Calculated properties

At the r2SCAN level, Sn2BiSbSeS4 (Cm) shows a volume per atom of 27.3 A^3/atom. At the HSE06 level, a neutral indium-on-gallium antisite defect (In_Ga) (site 2 of 4) in In2Ga2P3As (Pm) (simulation box of 32 atoms) shows an average nearest-neighbor outward relaxation at the defect site of 0.114 Å and a maximum change in position of a host atom of 0.127 Å. According to r2SCAN, the neutral antimony vacancy (V_Sb) (next to 4 In) in In5GaSb6 (P2) (24-site supercell, all Δμ = 0 relative to the elemental phases) has an E_f of 2.56 eV. At the SCAN+rVV10 level, potassium chromium disulfide (10-10) (P-3m1) (slab thickness = 9.3 Å) shows an electron affinity (EA) of 3.33 eV. According to r2SCAN, the (101) surface of CaMg5Y4 (P4/mmm) (11.1 Å film) has a vacuum work function of 3.13 eV. According to r2SCAN, RuNi4Al5 (100) (C2/m) (slab thickness = 17.8 Å) has a vacuum work function of 4.39 eV. At the SevenNet-l3i5 (machine-learned potential) level, FeCoNi3 (001) (Cmcm) (slab thickness = 13.9 Å) shows a surface energy per unit area of 2.25 J m-2. At the r²SCAN+D3(BJ) level, Cs2K2OsO4 (010) (C2/m) (slab thickness = 9.6 Å) shows a valence band maximum below the vacuum level of 2.41 eV. At the HISS level, Mg3Gd2Ni2 (110) (Cmmm) (slab thickness = 7.6 Å) shows a calculated band gap E_g of 0.00 eV. At the PBEsol level, Ru4IrRh3Co2 (C2) shows a mean Rh–neighbor distance (12 nearest neighbors) of 2.660 Å and a mean Ir–neighbor distance (12 nearest neighbors) of 2.660 Å. At the r²SCAN+rVV10 level, LaRuNiGa2 (100) (P4/nmm) (slab thickness = 8.7 Å) shows a surface energy per unit area of 1.60 J m-2. At the PBEsol level, a (001) slab of calcium hexafluorotitanate (thickness ≈ 8 Å, Br substituted for the outermost F) shows a valence band maximum below the vacuum level of 7.56 eV. At the r²SCAN+D3(BJ) level, ScPdIn2 (C2/m) shows an electronic density of states near the Fermi level (within about 0.2 eV) of 0.583 states/eV per atom. According to r2SCAN, the neutral aluminum vacancy (V_Al) (next to 5 Al, 5 Cu and 2 Zr) in ZrCu5Al7 (C2) (simulation box of 26 atoms) has an average nearest-neighbor outward relaxation at the defect site of -0.050 Å and a maximum change in position of a host atom of 0.230 Å. At the HSE06 level, Sr8BiSb2AsBr4 (Pm) shows a mean As–neighbor distance (6 nearest neighbors) of 3.109 Å and a mean Bi–neighbor distance (6 nearest neighbors) of 3.260 Å. According to PBEsol, Pb5CdS6 (100) (C2/m) (slab thickness = 10.1 Å) has an electron affinity (EA) of 4.58 eV. At the r2SCAN level, Ca substituting for Zr in Ruddlesden-Popper Ba2ZrO4 (I4/mmm) (1 in 5) shows a ΔE_sub of 7.35 eV. At the r2SCAN level, an arsenic-for-antimony substitution (As_Sb) in Y5Sb3 (P63/mcm) (substituted fraction x = 1/12) shows a ΔE_sub of -0.26 eV. According to PET-OMat-S (machine-learned potential), a neutral tungsten-on-niobium antisite defect (W_Nb) (site 2 of 3) in Nb5W3 (P4/mmm) (supercell of 32 atoms, under niobium-rich conditions) has an E_f of -0.09 eV. According to PET-MAD-S 1.6+D3(BJ) (machine-learned potential), a sheet of WMoS3Se (Pmc21) (1 layer) has a formation energy of -0.86 eV atom⁻¹. At the r²SCAN+SOC level, CaPtGa2 (010) (Cmcm) (slab thickness = 10.1 Å) shows a vacuum work function of 2.72 eV. According to PBEsol, a vanadium-for-manganese substitution in MnCoGe (P63/mmc) (8.33% V doping) (remark: doubtful) has an electronic density of states near the Fermi level (within about 0.4 eV) of 0.817 states/eV per atom, a spin polarization P close to the Fermi level of -11.85 %, a cell spin magnetic moment of 30.95 μB and a maximum site-projected spin moment of 2.646 μB. According to r²SCAN+SOC, ordered Zr0.75Ti0.25Te2 (C2/m) has an electronic density of states near the Fermi level (within about 0.4 eV) of 0.336 states/eV per atom. At the PBEsol level, the neutral lithium vacancy (V_Li) in LiTiIrSi (F-43m) (64-site supercell, all Δμ = 0 relative to the elemental phases) shows an E_f of 1.09 eV. According to PBEsol, Ga2AlP2Sb (010) (Imm2) (slab thickness = 12.0 Å) has a valence band maximum below the vacuum level of 4.65 eV. According to HSE12s, Cs2MoOCl5 (100) (I4mm) (slab thickness = 7.2 Å) has an electron affinity (EA) of 3.90 eV. According to TM, Mn3Cr3Fe5Si5 (R3m) (remark: doubtful) has a magnetization M of 0.19 μB/atom. At the PBEsol level, Sc3Hf3MnTeSe (P-6) shows a ρ_calc of 8.776 g cm⁻³, a mean nearest-neighbour (NN) spacing of 2.721 Å, a cell parameter a of 7.572 Å, a c lattice constant of 3.551 Å, a mean Te–neighbor distance (9 nearest neighbors) of 2.973 Å and a mean Se–neighbor distance (9 nearest neighbors) of 2.874 Å. According to optB88-vdW, a selenium-for-silver substitution (Se_Ag) in orthorhombic AgCNS (Pnnm) (substituted fraction x = 1/8) (remark: doubtful: it includes the strain energy of another functional's geometry) has a ΔE_sub of 1.46 eV. At the PBEsol level, Pb4SnTe5 (Immm) shows a Debye temperature from elastic constants of 193.0 K. At the HSE06 level, Ru4Ni3 (001) (C2/m) (slab thickness = 15.2 Å) (remark: doubtful: it includes the strain energy of another functional's geometry) shows a surface energy per unit area of 2.64 J m-2. At the rev-vdW-DF2 level, the (100) surface of NbPtPd4 (Cmmm) (3.9 Å film) shows a vacuum work function of 5.14 eV.